DFT results

rhombohedral SnSb<sub>2</sub>Te<sub>4</sub> in R-3m, P replacing Sb, 1 in 8 by PBEsol (remark: doubtful: it includes the strain energy of another functional's geometry) → substitution energy 0.9 eV
orthorhombic Zn<sub>4</sub>PdBa<sub>2</sub>Ge<sub>3</sub> in C222, Cu replacing Zn (site 3 of 3), 1 in 12 by PET-OMAD-S (machine-learned potential) → substitution energy 0.4 eV
D03 GaFe<sub>3</sub>, Ge replacing Ga, 1 in 8 by MACE-MPA-0 (machine-learned potential) → substitution energy 0.0 eV
tetragonal Ni<sub>6</sub>Pd in I4/mmm, Co replacing Ni (site 2 of 3), 1 in 30 by r2SCAN → substitution energy -0.1 eV
orthorhombic Zn<sub>5</sub>Ba in Cmcm, Au replacing Zn (site 2 of 3), 1 in 20 by optB88-vdW (remark: doubtful: it includes the strain energy of another functional's geometry) → substitution energy -0.6 eV
orthorhombic ZrCuKSe<sub>3</sub> in Cmcm, As replacing Se (3-fold site), 1 in 18 by PET-OMAD-S (machine-learned potential) → substitution energy 1.6 eV
rhombohedral AlSc<sub>2</sub>YO<sub>6</sub> in R3, In replacing Al, 1 in 4 by PBEsol → substitution energy 3.5 eV
tetragonal Mg<sub>8</sub>Ca in I4/mmm, Cd replacing Mg (next to 1 Ca and 11 Mg), 1 in 24 by PBEsol → substitution energy -0.3 eV